DFT results

formula  space group  case  method  remark  result
SrMgZnF6  #149  -  AM05  -  computed smallest direct gap 5.480 eV
Pb2SnZnTe4  #6  -  r²SCANh  -  computed smallest direct gap 1.734 eV; median optical transition energy 3.860 eV
In3Al2P2As3  #44  -  HSE  -  computed smallest direct gap 1.485 eV
Cs2Hg2Br2I3Cl  #6  uniaxial strain ε = +1.6% along [001]  LDA  doubtful: the cell may not be fully relaxed  computed smallest direct gap 2.304 eV
Sb2Se2Te  #160  -  LDA  -  computed smallest direct gap 0.482 eV
Bi2PbO5  #36  cell parameters taken from Bi2GeO5  HSE  -  computed smallest direct gap 2.023 eV; median optical transition energy 7.313 eV
carbon diselenide  #15  -  HSE06+D3(BJ)  -  computed smallest direct gap 2.543 eV; Hill shear modulus 3.96 GPa; VRH-averaged elastic modulus E 10.03 GPa; polycrystalline Poisson's ratio ν (Hill average) 0.268
YAlO2S  #99  (001) biaxial strain, ε = -3.6%  HSE  -  computed smallest direct gap 4.567 eV; median optical transition energy 9.670 eV; ΔE vs. the undeformed cell 42.38 meV per atom; average in-plane normal stress (+ tensile, − compressive) -13.54 GPa
Au2AsPO8  P-4  -  TM  -  computed smallest direct gap 2.088 eV
lithium azide  #166  [0001], [1-100] shear strain component = +2.25%  GW (G0W0@r²SCAN)  -  computed smallest direct gap 7.766 eV
LuBrClI  P-1  on the lattice of LaBrClI  DD-PBE0  -  computed smallest direct gap 4.226 eV
Cu4ZnCdSn2S8  #5  (001) biaxial strain, ε = +2%  SCAN+rVV10  -  computed smallest direct gap 0.311 eV